Computed values

Nb8SnO21 (P2/c, monoclinic); DFT-r2SCAN; ρ 5.37 g/cm^3; E_hull (compound itself excluded from the hull) 0 meV per atom; cohesive energy of the solid 6.61 eV/atom
LiUN2 (I41/amd); DFT-r2SCAN; ρ 8.47 g/cm^3; E_hull (compound itself excluded from the hull) -55 meV per atom; cohesive energy of the solid 5.58 eV/atom
ilmenite-type NiMnO3 (R-3); r2SCAN+U; ρ 5.67 g/cm^3; E_hull (compound itself excluded from the hull) -43 meV per atom
Ba2(SO4)2·H2O (P2_1/m, monoclinic); DFT-r2SCAN; ρ 3.91 g/cm^3; E_hull (compound itself excluded from the hull) 44 meV per atom; cohesive energy of the solid 4.78 eV/atom
Ti35N36 (P3m1); DFT-r2SCAN; ρ 5.38 g/cm^3; E_hull (compound itself excluded from the hull) 35 meV per atom; cohesive energy of the solid 6.63 eV/atom; density of states at the Fermi level 0.40 per eV per atom
Ti3GeSi2 (Cmcm, orthorhombic); DFT-r2SCAN; ρ 4.98 g/cm^3; E_hull (compound itself excluded from the hull) 24 meV per atom; cohesive energy of the solid 5.27 eV/atom; density of states at the Fermi level 0.30 per eV per atom
2H-tungsten disulphide (P6_3/mmc, hexagonal); r2SCAN+D4; ρ 7.53 g/cm^3; E_hull (compound itself excluded from the hull) -921 meV per atom [measured: density = 7.5 g/cm³ (C7)]
Bi2Ta16HfRb (P4mm, tetragonal); DFT-r2SCAN; ρ 14.71 g/cm^3; E_hull (compound itself excluded from the hull) 62 meV per atom; cohesive energy of the solid 6.97 eV/atom; density of states at the Fermi level 1.07 per eV per atom
Hf2InS4 (Cmcm, orthorhombic); DFT-r2SCAN; ρ 6.68 g/cm^3; E_hull (compound itself excluded from the hull) 155 meV per atom; cohesive energy of the solid 5.24 eV/atom; density of states at the Fermi level 0.31 per eV per atom
SnZnHgCuLi3SiS8 (P1, triclinic); DFT-r2SCAN; ρ 3.77 g/cm^3; E_hull (compound itself excluded from the hull) 11 meV per atom; cohesive energy of the solid 3.53 eV/atom
Ti6Hf2BaLi6O20 (R-3, rhombohedral); r2SCAN+U; ρ 4.88 g/cm^3; E_hull (compound itself excluded from the hull) 76 meV per atom
Bi2Y2Sr9Se9 (C2/m, monoclinic); DFT-r2SCAN; ρ 5.09 g/cm^3; E_hull (compound itself excluded from the hull) 56 meV per atom; cohesive energy of the solid 4.44 eV/atom